DFT results

[r²SCAN] amorphous In-Zn-O with In:Zn = 1:2, In atom (bonded to 6 O; 3.86 Å from the defect) at an O vacancy holding one H (charge -1; as H on metal; the missing O was bonded to 2 In and 2 Zn; nearest metals Zn at 1.9 Å, Zn at 2.0 Å, In at 2.2 Å, In at 2.4 Å and Zn at 3.3 Å) (remark: not checked against measurements; a learned potential made the glass; it may ionize in a larger cell; metals trap two of the electrons, and in HSE06 such forms are almost never as stable as charge +1; without the cell's charged background, about 0.2 eV higher per unit of positive charge; with the core hole its sign may differ): initial-state In 1s core-level binding energy shift relative to the In average in the defect-free film = 0.02 eV, initial-state chemical shift of the In 1s XPS binding energy from the same atom's defect-free value = -0.09 eV
[rev-vdW-DF2] intralayer C interstitial in free-standing monolayer 2H-WS2 (remark: the same atoms are lower as another defect; not checked against measurements): formation energy when neutral (from graphite) = 4.77 eV
[r²SCAN] alpha-Al2O3 (space group #167), migration of the C_O–V_O pair, path: the lowest for long-range travel, charge -2 (remark: a rival form or path lies close; not checked against measurements): migration barrier at a hydrostatic volumetric strain of -1.5% = 4.891 eV, migration barrier at a hydrostatic volumetric strain of +1.5% = 4.721 eV, hopping barrier for (001) biaxial strain of -2% = 4.909 eV, minimum hopping barrier among orientations at ε = -1% under uniaxial stress σ ∥ [100] = 4.799 eV, minimum hopping barrier among orientations at ε = +1% under uniaxial stress σ ∥ [100] = 4.747 eV
[LC-ωPBE-D3(BJ)/SMD//B3LYP-D4] Si-N bond breaking by H2O (aqueous, Si3N4 cluster model Si(NH2)F2-NH2), model with 3 extra explicit waters, reacting associatively in pure water (remark: this method missed its lab check): ΔGRC relative to isolated reactants (T = 25 °C) = 22.9 kJ/mol, Gibbs energy change from the separated reactants to the first intermediate (adduct) at 25 °C = 32.7 kJ/mol, ΔG(IM2) relative to isolated reactants (adduct, T = 25 °C) = 38.8 kJ/mol, Gibbs energy of the third reaction intermediate (adduct) minus the summed Gibbs energies of the individual reactants at 25 °C = -33.5 kJ/mol, ΔG(TS4) vs. separated reactants (Si–N cleavage, 25 °C) = -6.1 kJ/mol, Gibbs free energy change from the separated reactants to the product complex at 25 °C = -74.7 kJ/mol
[PBE0-D3(BJ)] gaseous HfF4(NH2Me): Hf-F bond distance, center to ligand = 1.912 Å, Hf-N bond distance, center to ligand = 2.406 Å, intrinsic atomic orbital (IAO) charge of the central Hf atom = 1.91 e, net atomic charge of the central hafnium atom by Bader partitioning = 2.82 e
[LAK on r2SCAN+rVV10 geometries] 2H-stacked WSe2 (P63/mmc) in which niobium substitutes for 3.12% of the tungsten atoms (impurity density 5.0×10²⁰ cm⁻³), bulk layered structure, periodically repeated neutral impurities, r2SCAN+rVV10 lattice of the pure host, spin-orbit coupling not included (remark: the same calculation in HSE06 missed its lab check): rigid-band optical effective mass of the undoped host along the c axis at the same hole density = 1.08 m_0, hole optical effective mass perpendicular to c from the rigid bands of the pristine host at equal carrier density = 0.754 m_0
[r²SCAN] amorphous In-Ga-Zn oxide (In:Ga:Zn = 1:3:2), O atom (bonded to 2 Ga and 1 Zn; 2.70 Å from the defect) at interstitial H (charge -1; as H on metal; nearest metals Ga at 1.6 Å, Zn at 2.0 Å, Ga at 2.6 Å, Ga at 2.9 Å and Ga at 3.0 Å) (remark: not checked against measurements; a learned potential made the glass; usually not the lowest form at this charge; without the cell's charged background, about 0.2 eV higher per unit of positive charge; with the core hole its sign may differ): initial-state O 1s core-level binding energy shift relative to the O average in the defect-free film = -0.05 eV, initial-state chemical shift of the O 1s XPS binding energy from the same atom's defect-free value = -0.27 eV
[rev-vdW-DF2] Ru(0001) with adsorbed AlHCl2 (remark: this method missed its lab check): E_ads (negative if bound) = -2.93 eV, E_form (ref. Al(s), HCl(g), H2(g)) = -4.60 eV
[transition-state theory on r2SCAN+rVV10] hydroxylated m-ZrO2(-111) with 4.5 × 10¹⁴ bridging OH/cm², bis(cyclopentadienyl)dihydridomolybdenum adsorbed, 1.33 nm² supercell, gas pressure 10 Pa (remark: not checked against measurements; includes a rearrangement of the surface): log10 of the equilibrium site occupancy (fraction of sites) by the intact molecule at 250 °C, neglecting reactions = -4.4
[B3LYP-D4/C-PCM] second transition state in the aqueous cleavage of the Si-C bond of Si(OH)3-C≡CH (a cluster model of a low-k film, as made or after a plasma) by water, 3 further explicit waters, in pure water, associative path; at this point: Si-C breaks and 2 H transfers: Si-C bond distance (bond to the leaving group) = 2.641 Å, absolute value of the imaginary frequency = 146 cm^-1
[PBEsol ΔSCF on r2SCAN+rVV10 geometries] bare Si(100), with buckled dimers (p(2×2)), C atom (bonded to H and 2 C; one of 2 alike) of intact adsorbed Pt(MeCp)Me3, coverage 0.85 per nm² (remark: not checked against measurements; partly dissociated, with a bond stretched by over 18%; at best metastable, as a reacted form is lower; less sure, as electrons probably drifted into a level that the hole pulls down): core-level C 1s binding-energy shift (relative to C bonded to H, 2 C and Pt in gaseous Pt(MeCp)Me3, 1.42, 1.43 and 2.33 Å from its heavy neighbours) = -1.15 eV
[GGA-PBEsol] (Gd, Ta)-codoped t-HfO2 (P42/nmc) with dopants on 6.25% and 6.25% of cation sites, respectively, zero external stress, random alloy modelled by one Hf28Gd2Ta2O64 SQS (remark: not checked against measurements; the tetragonal cell is distorted, and is tetragonal only on average): shortest pseudocubic lattice parameter = 5.074 Å, intermediate-length cell edge in the pseudocubic setting = 5.074 Å, length of the longest pseudocubic cell edge = 5.186 Å
[ωB97M-V/SMD//B3LYP-D4] fourth intermediate in the aqueous cleavage of the Hf-N bond of Hf(NH2)3-NHHf(NH2)3 (a cluster model of a nitrogen-rich nitride of Hf) by H3PO4, 3 further explicit waters, etchant at 1 mol/L, a path on which the metal first binds the new group; at this point: with the bond whole and a new group other than water on the metal: Wiberg index of the scissile Hf–N bond to the leaving group = 0.41, IAO atomic charge at the Hf centre = 1.58 e, leaving-nitrogen IAO charge = -0.95 e
[r2SCAN ΔSCF] amorphous Ga-Zn-O with Ga:Zn = 1:1, O atom (neighbours Ga at 1.84 Å (which has 4 O), Zn at 1.92 Å (4 O), Zn at 2.10 Å (4 O), Zn at 2.21 Å (4 O); 2.52 Å from the defect) at interstitial H (charge -1; as H on metal; nearest metals Zn at 1.7 Å, Zn at 1.8 Å, Ga at 2.5 Å, Zn at 3.1 Å and Ga at 3.3 Å) (remark: not checked against measurements; a learned potential made the glass; usually not the lowest form at this charge; without the cell's charged background, about 0.2 eV higher per unit of positive charge): O 1s BE shift vs. mean O BE of the defect-free film = -0.52 eV
[r2SCAN with HSE06 band edges] YAG (Al5Y3O12) (space group #230), As interstitial, growth conditions chosen to minimise the dopant's formation energy, As chemical potential 0 eV referenced to the element (remark: a lower state may be missing; not checked against measurements): defect formation energy at the valence band maximum (q = +2) = 1.22 eV, defect formation energy at the valence band maximum (q = +1) = 4.10 eV, defect formation energy at the valence band maximum (q = -1) = 12.98 eV, defect formation energy at the valence band maximum (q = -2) = 18.52 eV
[ωB97X-D3(BJ)] exchange reaction RhCl(PF3)2(g) + SiH2Cl2(g) → RhH(PF3)2(g) + SiHCl3(g): Rh–H internuclear separation for the new bond in the first-listed product = 1.63 Å, MBO of the newly formed Rh–H bond in product 1 = 0.71, Hirshfeld charge q(Rh) in the first product = 0.07 e, distance between the newly bonded Si and Cl atoms in the second product = 2.03 Å, Mayer bond index for the Si-Cl bond formed in the second product = 1.22, Si Hirshfeld charge (product 2) = 0.35 e